DFT results

## Cs<sub>2</sub>Rb<sub>4</sub>OTe<sub>2</sub> in C2/m
AK13 results
direction-averaged optical dielectric constant: 3.233
n<sub>avg</sub> (long-wavelength limit, mean over directions): 1.798

## AgCd<sub>2</sub>AlSe<sub>4</sub> in I-42m
N12 results
remark: doubtful
direction-averaged optical dielectric constant: 7.193
n<sub>avg</sub> (long-wavelength limit, mean over directions): 2.682

## SrCaBi<sub>2</sub>B<sub>2</sub>S<sub>8</sub> in Cm
DFT-r2SCAN results
direction-averaged optical dielectric constant: 5.556
n<sub>avg</sub> (long-wavelength limit, mean over directions): 2.357

## Zn<sub>5</sub>In<sub>2</sub>S<sub>8</sub> in I-4m2
DFT-r2SCAN results
direction-averaged optical dielectric constant: 5.566
n<sub>avg</sub> (long-wavelength limit, mean over directions): 2.359
n<sub>e</sub> − n<sub>o</sub>: 0.005

## Al<sub>4</sub>N<sub>3</sub>P in I-42m
DFT-PBEsol results
remark: doubtful
direction-averaged optical dielectric constant: 6.251
n<sub>avg</sub> (long-wavelength limit, mean over directions): 2.500

## BiSbOSe<sub>2</sub> in Cmc2<sub>1</sub>
r²SCAN+D3(BJ)-ATM results
remark: doubtful
direction-averaged optical dielectric constant: 13.78
n<sub>avg</sub> (long-wavelength limit, mean over directions): 3.712

## Na<sub>2</sub>CaPbCl<sub>6</sub> in R3
DFT-PBEsol results
direction-averaged optical dielectric constant: 3.132
n<sub>avg</sub> (long-wavelength limit, mean over directions): 1.770
n<sub>e</sub> − n<sub>o</sub>: -0.005

## BaHCl<sub>2</sub> in P2/m
N12 results
direction-averaged optical dielectric constant: 2.915
n<sub>avg</sub> (long-wavelength limit, mean over directions): 1.707

## Zn₂Rb₂OSeS in Cm
DFT-PBEsol results
direction-averaged optical dielectric constant: 4.653
n<sub>avg</sub> (long-wavelength limit, mean over directions): 2.157

## KYIn<sub>2</sub>I<sub>6</sub> in R3
DFT-PBEsol results
direction-averaged optical dielectric constant: 4.763
n<sub>avg</sub> (long-wavelength limit, mean over directions): 2.182

## lithium zirconium chloride in R-3
SG4 results
direction-averaged optical dielectric constant: 3.205
n<sub>avg</sub> (long-wavelength limit, mean over directions): 1.790
n<sub>e</sub> − n<sub>o</sub>: -0.134

## cesium hexachlorogermanate in Fm-3m
r²SCAN+D3(BJ)-ATM results
direction-averaged optical dielectric constant: 2.827
n<sub>avg</sub> (long-wavelength limit, mean over directions): 1.681
n<sub>e</sub> − n<sub>o</sub>: 0.000
experimental value: refractive index = 1.68 (I1_1, at 589 nm)